DFT results

Calculations on a neutral O monovacancy (site 2 of 4) in La$_3$TiAl$_2$O$_9$ [Cmmm] (supercell size: 30 atoms) with PBEsol+DMFT yield a largest local d moment surviving at long times in the paramagnet of 0.886 Bohr magnetons and a maximum instantaneous local moment of a d shell of 1.409 Bohr magnetons.

Calculations on a Nb substitutional on Ta (site 1 of 2) in LaYTa$_2$O$_8$ [C2] (1/4 substitution) with SCAN (remark: doubtful: it includes the strain energy of another functional's geometry) yield a substitutional energy of 1.02 eV.

With DFT-r2SCAN, we obtain for the (100) surface of CaMnFeGe$_2$ [I-4m2] (3.9 Å thick film) a work function Φ of 3.92 eV.

Calculations on a neutral Cu monovacancy (6-fold site) in Hf$_3$Cu$_6$Ga$_5$ [C2/m] (supercell size: 28 atoms) with DFT-r2SCAN yield a mean outward displacement of first-shell atoms from the defect site of -0.012 Å and a largest atomic shift in the host crystal of 0.450 Å.

With DFT-HSE06, we obtain for a (10-11)-oriented film of LaCu$_2$P$_2$ (around 12 Å in thickness, indices relative to the ordered structure's axes, outermost La exchanged for Gd) a calculated bandgap of 0.00 eV.

Calculations on the (100) surface of ThNiSi [I4$_1$md] (8.1 Å thick film) with DFT-PBEsol yield a density of states within about 0.2 eV of the Fermi energy of 0.825 states/eV per atom.

Calculations on the (110) surface of Cs$_2$NaTiCl$_6$ [Fm-3m] (10.9 Å thick film) with DFT (LDA) yield a density of states within about 0.2 eV of the Fermi energy of 0.738 states/eV per atom, a spin polarization P close to the Fermi level of 100 % and a largest local magnetic moment (spin contribution) of 1.019 Bohr magnetons.

With DFT-r2SCAN, we obtain for the (010) surface of LaPtGeSi [P21/m] (13.0 Å film) a surface energy per unit area of 1.17 J/m^2.

With DFT-PBEsol, we obtain for a La substitutional on Sr in LiSrP [P-6m2] (1/8 substitution) a total spin moment m$_s$ of the cell of 0.926 Bohr magnetons and a largest local magnetic moment (spin contribution) of 0.086 Bohr magnetons.

With rMS-RPBEl, we obtain for Co$_2$PdNi [P-6m2] (remark: doubtful: it includes the strain energy of another functional's geometry) a formation energy of 0.08 eV atom⁻¹.

With HSE12, we obtain for BaMgPt$_2$In [I-4m2] a density of states within about 0.4 eV of the Fermi energy of 0.387 states/eV per atom.

With SOGGA, we obtain for a S substitutional on O (2-fold site) in WInO$_4$ [P2$_1$/c] (1/16 substitution) a density of states within about 0.4 eV of the Fermi energy of 0.343 states/eV per atom.

With DFT-PBEsol, we obtain for Cs$_3$Rb$_2$CuSb$_2$ [R-3m] a formation energy of -0.36 eV atom⁻¹.

With DFT-r2SCAN, we obtain for a Hg substitutional on Al (site 6 of 9) in Pt$_4$Cu$_2$Al$_9$ [P3m1] (1/27 substitution) a cell length a of 4.208 Å, a lattice parameter c of 15.39 Å, an avg. dopant–NN distance (11 neighbors) of 2.857 Å and a relative variation of the volume per atom of 0.925 %.

With r2SCAN+D3(BJ), we obtain for Li2IrI2Br4 [C2/m] a bulk modulus B of 18 GPa.

With DFT (LDA), we obtain for a neutral Rh interstitial in BaRhAl6 [P4/mmm] (32-atom cell, from the pure elements) (remark: doubtful: it includes the strain energy of another functional's geometry) a formation energy E$_f$ of -1.80 eV.